First-principles data

When aluminum orthoniobate in Imm2, #44 ((001) biaxial strain, ε = +1%) is calculated with GLLB-SC, the CBM effective mass is 1.70 mₑ.

We ran DFT-r2SCAN on GeSi7C8 in P3m1, #156 (uniaxial strain ∥ [0001]: -0.75%) and found that its CBM effective mass is 0.34 mₑ.

When the strontium titanium tin oxide Sr2TiSnO6 in Fm-3m, #225 is calculated with DFT-PBE (remark: doubtful), the CBM effective mass is 3.25 mₑ.

When Si2GeO6 in C222, #21 ((001) biaxial strain, ε = +2%) is calculated with GLLB-SC, the CBM effective mass is 0.60 mₑ.

When ZrGeSi2O8 in Pm, #6 is calculated with DFT-PBEsol, the CBM effective mass is 0.67 mₑ.

We ran DFT-PBEsol on the barium potassium sulfide BaK2S2 in P-3m1, #164 (uniaxial strain ∥ [11-20]: +1%) and found that its CBM effective mass is 0.32 mₑ.

When the sodium aluminum telluride NaAlTe2 in I4/mcm, #140 is calculated with DFT-PBE, the CBM effective mass is 0.30 mₑ.

We ran DFT-PBEsol on Rb2TaNbO6 in P4/mmm (remark: doubtful) and found that its CBM effective mass is 0.39 mₑ.

When the sodium platinum hydride Na2PtH4 in I4/mmm, #139 ((100) biaxial strain, ε = -1.5%) is calculated with DFT-PBEsol, the CBM effective mass is 0.53 mₑ.

We ran DFT-PBE on Hf3ZrO8 in P1 and found that its CBM effective mass is 1.95 mₑ.

We ran DFT-PBEsol on the potassium zinc chloride K3ZnCl5 in I4/mcm, #140 and found that its CBM effective mass is 0.44 mₑ.

We ran DFT-PBE on α-aluminum(III) oxide ((0001) biaxial strain, ε = -2.4%) and found that its CBM effective mass is 0.39 mₑ.